Task: estimate the r2SCAN result for WN (space group Pnma).
Answer: ΔE_f -0.27 eV per atom
When WN (δ, WC-type, P-6m2) is measured, the formation enthalpy is -24.5 kJ/mol (298 K).

Task: estimate the r2SCAN+rVV10 result for GaSnBrCl2 (space group P21/m).
Answer: ΔE_f -0.87 eV per atom

Task: estimate the r2SCAN result for Al₂Pd₈Fe (space group Immm).
Answer: ΔE_f -0.49 eV per atom

Q: What does r2SCAN+rVV10 give for Ba₆As₂PS (space group P2₁/c)?
A: The ΔE_f is -1.42 eV per atom.

Task: estimate the r2SCAN result for AlVGe (space group P4/nmm).
Answer: ΔE_f -0.28 eV per atom

Task: estimate the r2SCAN+rVV10 result for Rb2CeAcS4 (space group P2/m).
Answer: ΔE_f -2.15 eV per atom

Q: What does r2SCAN give for ScAuSrSe₃ (space group Pnma)?
A: The ΔE_f is -1.58 eV per atom.

Task: estimate the r2SCAN+rVV10 result for Ca₂Cs₃At₂Cl₅ (space group I4/mmm).
Answer: ΔE_f -2.37 eV per atom

Task: estimate the r2SCAN+rVV10 result for CdNaCs₂As₂ (space group Ibam).
Answer: ΔE_f -0.52 eV per atom

Task: estimate the r2SCAN result for AlZn₄Ag₃La₂ (space group P4̄m2).
Answer: ΔE_f -0.30 eV per atom

Task: estimate the r2SCAN+U result for PuNi₂Sr₃O₉ (space group P3̄m1).
Answer: ΔE_f -2.38 eV per atom

Q: What does r2SCAN give for TiRu4Al3 (space group I4/mmm)?
A: The ΔE_f is -0.79 eV per atom.

Q: What does r2SCAN give for W₁₃Ta₃ (space group Amm2)?
A: The ΔE_f is -0.07 eV per atom.

Q: What does r2SCAN give for CeBiOSe2 (space group P4/nmm)?
A: The ΔE_f is -1.89 eV per atom.

Task: estimate the r2SCAN result for Ca5Al2Sn (space group I4/mcm).
Answer: ΔE_f -0.40 eV per atom

Task: estimate the r2SCAN result for Ga₃Pt₄LaSr₂ (space group P4̄m2).
Answer: ΔE_f -0.91 eV per atom

Q: What does r2SCAN give for Ag₄YSr₃ (space group P4/mmm)?
A: The ΔE_f is -0.24 eV per atom.

Task: estimate the r2SCAN+rVV10 result for C₁₀H₁₂O₃N₂ (space group P1).
Answer: ΔE_f -0.15 eV per atom

Q: What does r2SCAN give for InTi₄C₂Se (space group P6̄m2)?
A: The ΔE_f is -1.00 eV per atom.

Task: estimate the r2SCAN+U+rVV10 result for SnFeRb₂Cl₆ (space group Immm).
Answer: ΔE_f -1.61 eV per atom

Task: estimate the r2SCAN+rVV10 result for C₂₈H₂₈CdCl₂N₈ (space group P1̄).
Answer: ΔE_f -0.08 eV per atom

Q: What does r2SCAN+rVV10 give for Sc2S2ICl (space group Pmm2)?
A: The ΔE_f is -2.10 eV per atom.

Q: What does r2SCAN+rVV10 give for K4CuAuSb2 (space group C2/m)?
A: The ΔE_f is -0.49 eV per atom.

Task: estimate the r2SCAN result for Sr3Rh2Zn (space group R-3c).
Answer: ΔE_f -0.29 eV per atom